## rhombohedral Cs2Sn2O3 in R-3m
GAM results
bulk elastic modulus: 20 GPa

## cubic VPd2Al in Fm-3m, at the lattice parameters of VNi2Al
BLYP results
magnetization M: 0.39 μ_B/atom